When AuIn2 in I4/mcm, No. 140 is calculated with optB86b-vdW, the formation energy is -0.15 eV atom⁻¹. Experiment gives AuIn2 (Fm-3m) a formation enthalpy of -18 kcal/mol (298.15 K).
We ran WC on RbLiZnF6 in P312, No. 149 and found that its formation energy is -2.04 eV atom⁻¹.
When ordered Cs0.5Li0.5H in R3m, No. 160 is calculated with PBEsol+D4, the formation energy is -0.14 eV atom⁻¹.
We ran r²SCAN on Ge2C3 in C2/m and found that its formation energy is 0.96 eV atom⁻¹.
When Nb3Pd in Pm-3n, No. 223 is calculated with r²SCAN, the formation energy is -0.17 eV atom⁻¹.
We ran BEEF-vdW on CrP2 in P-6m2, No. 187 and found that its formation energy is -0.32 eV atom⁻¹.
When Mg4Hg3O7 in I4/mmm, No. 139 is calculated with AM05 (remark: doubtful: it includes the strain energy of another functional's geometry), the formation energy is -1.65 eV atom⁻¹.
When HfTi3C2As2 in P3m1 is calculated with vdW-DF3-opt1 (remark: doubtful: it includes the strain energy of another functional's geometry), the formation energy is -0.99 eV atom⁻¹.
We ran GGA-PBEsol on Y6ZnGeN8 in P-42m and found that its formation energy is -1.09 eV atom⁻¹.
When YZrB4 in P6/mmm, No. 191 (superlattice period 2 + 2) is calculated with r2SCAN+rVV10, the formation energy is -0.88 eV atom⁻¹.
When ScZrZn in P4/nmm, No. 129 is calculated with r²SCAN, the formation energy is -0.24 eV atom⁻¹.
When TiZrSb in I4mm, No. 107 is calculated with r2SCAN+SOC, the formation energy is -0.52 eV atom⁻¹.